First-principles data

We ran rVV10 on ordered Nb2Te0.5Se0.5 (space group #74) and found that its heat of formation is -0.4 eV/atom.
When NbZr3 (space group #25) is calculated with DFT (PBEsol), the heat of formation is 0.1 eV/atom.
When BaLaIn4 (space group P6/mmm) is calculated with DFT (PBEsol), the heat of formation is -0.5 eV/atom.
We ran r2SCAN meta-GGA on ZnLaAg2 (space group #166) and found that its heat of formation is -0.2 eV/atom.
When MnAsS4 (space group #12) is calculated with DFT-LDA, the heat of formation is -0.5 eV/atom.
When In6N5P (space group #157) is calculated with r2SCAN meta-GGA, the heat of formation is -0.1 eV/atom.
We ran DFT-LDA on Pb2In2STe4 (space group #160) (remark: doubtful: it includes the strain energy of another functional's geometry) and found that its heat of formation is -0.3 eV/atom.
We ran DFT-LDA on In2S2Se (space group #44) and found that its heat of formation is -0.6 eV/atom.
When MgCd2ZnTe4 (space group #160) is calculated with SevenNet-0 (machine-learned potential), the heat of formation is -0.6 eV/atom.
We ran PET-OMat-S (machine-learned potential) on InB3N3P (space group R3m) and found that its heat of formation is -0.2 eV/atom.
We ran r2SCAN meta-GGA on Sc6In3P2N (space group C2/m) and found that its heat of formation is -1.1 eV/atom.
When ZrTiNi4Si4 (space group Cmmm) is calculated with AM05, the heat of formation is -0.8 eV/atom.